Ba₁₀N₅Cl₄F (R-3m) by r²SCAN+rVV10 -> hole effective mass in the ab plane 2.6 m_e
Ta₂NiB₂ (Immm) by r²SCAN -> enthalpy of formation -0.7 eV/atom
YSc₃Hf₂N₆ (C2/m) by r²SCAN -> N(E_F) with SOC 0.18 per eV per atom, E_coh (SOC) 6.82 eV/atom
SrFe2Ga3 (Cmcm) by r²SCAN -> magnetic moment per atom 0.0 μ_B/atom
YPd₃B (P4mm) by r²SCAN -> Im ε_inter at ħω = 0.5 eV 15, Im ε_inter at ħω = 0.75 eV 35, Im ε_inter at ħω = 1 eV 32, Im ε_inter at ħω = 1.25 eV 36, Im ε_inter at ħω = 1.5 eV 33, Im ε_inter at ħω = 2 eV 21
BaPt2InSn (P21/m) by r²SCAN -> average net Bader charge per Ba atom 1.32 e, average net Bader charge per Pt atom -1.19 e, average net Bader charge per In atom 0.47 e, average net Bader charge per Sn atom 0.59 e
MgNi₆Sb (Pmm2) by r²SCAN -> mean Bader basin volume V_Bader of Mg 5.0 Å^3, mean Bader basin volume V_Bader of Ni 12.7 Å^3, mean Bader basin volume V_Bader of Sb 16.4 Å^3
Pt₆Cu₅B (Immm) by r²SCAN -> EFG tensor eigenvalue V_zz for B 0.76 ×10²¹ V/m², asymmetry parameter of the electric field gradient at B 0.37, magnitude of the B quadrupole coupling constant 0.751 MHz, highest zero-field quadrupole resonance frequency of the B nuclei 0.384 MHz